DFT results

## ordered Mg0.25Cd0.5Zn0.25Te (No. 160), substitutional P on the Te site (next to 1 Cd and 3 Zn), 1/16 substitution
PBEsol+D3(BJ) results
remark: doubtful: it includes the strain energy of another functional's geometry
ΔE_sub: 1.35 eV

## Si4C3Ge (Amm2), Sb substituting for Ge, 1 in 4
r2SCAN results
remark: doubtful
ΔE_sub: 2.07 eV

## Cu2HgSiS4 (Pmn21), Fe substituting for Cu, 1 in 8
PBEsol results
ΔE_sub: 1.01 eV

## Pb5CdS6 (No. 12), substitutional Bi on the Pb site (site 3 of 3), 1/15 substitution
HSE06 results
ΔE_sub: 1.27 eV